formula & space group & system & functional & remark & result & expt. \\
\hline
MoTlOCl4 & C2 & - & r²SCAN+rVV10 & - & formation energy -1.43 eV per atom & - \\
ScZrZn2 & Cmcm & (010) surface, 9.3 Å film & r²SCAN+D3(BJ)-ATM & - & workfunction 3.97 eV & - \\
Mo$_2$W$_4$Ta$_3$ & P$\bar{3}$m1 & - & EAM (force field) & - & lowest optical-branch frequency at the BZ center (negative for an imaginary mode) 95.18 cm-1 & - \\
Ni3Cu & P4/mmm & (110) surface, 3.5 Å film & mBEEF & - & theoretical band gap 0.00 eV & - \\
SnTi$_4$SiN$_2$ & P$\bar{6}$m2 & - & hybrid DFT (HSE06) & - & D(E) averaged from about 0.4 eV below to about 0.4 eV above E$_F$ 0.437 states/eV per atom & - \\
NbHf$_2$Sb & P4/mmm & Ta$_{\mathrm{Nb}}$ center, 25% Ta & DFT (r2SCAN) & - & D(E) averaged from about 0.4 eV below to about 0.4 eV above E$_F$ 0.613 states/eV per atom & - \\
AlV$_3$Zr$_2$ & R$\bar{3}$m & - & PBEsol+SOC & - & D(E) averaged from about 0.4 eV below to about 0.4 eV above E$_F$ 1.502 states/eV per atom & - \\
(010) NbYO$_4$ surface & P2/c & 10.8 Å film & BLYP & - & theoretical band gap 3.26 eV & bulk NbYO4 (C2/c): optical gap = 4.1 eV (absorbance spectrum) \\
Pd$_3$YS$_4$ & Pm$\bar{3}$n & P$_{\mathrm{S}}$ center, 1 in 16 & MS0 & - & D(E) averaged from about 0.4 eV below to about 0.4 eV above E$_F$ 0.261 states/eV per atom & - \\
ordered Ba$_{0.5}$Ca$_{0.5}$S & P6$_3$/mmc & - & PET-OMat-S (machine-learned potential) & - & mean atomic volume 28.0 Å³/atom & - \\
(010) beta-RbCO$_2$ surface & - & 22.6 Å film & TASK & - & theoretical band gap 0.00 eV & - \\
Cd$_7$S$_2$Se$_3$Te$_2$ & Cm & Sb$_{\mathrm{Te}}$ center (site 2 of 2), 1 in 6 & DFT (r2SCAN) & - & energy of substitution 1.61 eV & - \\
Cu$_2$AgI$_4$ & I$\bar{4}$ & - & DFT (PBEsol) & - & D(E) averaged from about 0.4 eV below to about 0.4 eV above E$_F$ 0.685 states/eV per atom & - \\
Hg$_4$CdSe$_3$Te$_2$ & C2 & - & hybrid DFT (HSE06) & - & theoretical gap between the highest occupied and lowest unoccupied levels 0.036 eV & - \\
ZrGe$_2$ & P2$_1$/m & - & HISS & - & D(E) averaged from about 0.4 eV below to about 0.4 eV above E$_F$ 0.234 states/eV per atom & - \\
FePdSb4 & P21/c & (010) surface, 12.7 Å film & DFT (r2SCAN) & doubtful: the cells may differ in a second way, such as a distortion that only some of them made, so their differences needn't come from the stated change & workfunction 4.34 eV & - \\